Al3 As3 In1 Sb1 in P3m1, trigonal by PET-OMat-S (machine-learned potential) -> energy of formation -0.30 eV/atom
Ca2 H2 O3 in P-3m1, trigonal, -1.6% uniaxial strain along [11-20] by r²SCAN+rVV10 -> lattice constant a 3.472 Å, lattice constant c 7.886 Å, density 2.653 g/cm³, mean distance to the nearest neighbour 1.560 Å, shortest distance from Ca to its first shell of neighbours 2.324 Å, longest distance from Ca to its first shell of neighbours 2.447 Å
Rb2TaSBr5 in I4mm by DFT-HSE06 -> volume 34.0 Å³/atom
Cs2 F6 K1 Ni1 in Fm-3m, cubic by PET-OMat-S (machine-learned potential) -> volume 19.0 Å³/atom
α-NiMoO4, +1.6% biaxial strain in the (100) plane by DFT-PBEsol -> volume 12.1 Å³/atom
Bi1 Sb3 Se6 in C2/c, monoclinic by DFT-PBEsol -> mean distance from the Se site to its 6 nearest neighbours 2.955 Å
Cl2 Rb1 in I4/mmm, tetragonal, +3% biaxial strain in the (110) plane, other dimensions held by DFT (LDA) -> calculated smallest direct gap 2.869 eV
TaCoNi2 in Amm2 by MS-B86bl -> density of states within about 0.2 eV of the Fermi level 0.390 states/eV per atom
C3 Y4 in I-43d, cubic, at 3 GPa by DFT-HSE06 -> volume 16.7 Å³/atom
Ga4 Mn1 Ni5 in P4/mmm, tetragonal by mBEEF -> density of states within about 0.2 eV of the Fermi level 0.474 states/eV per atom, spin polarisation near the Fermi level -16.32 %, largest spin moment on one atom 3.793 μB
Cs3RhCl6 in R-3 by GAM -> mean electron mass 1.39 m_e
delafossite LaCuO2 in R-3m, +1.5% biaxial strain in the (11-20) plane by r²SCAN0 -> calculated band gap 4.79 eV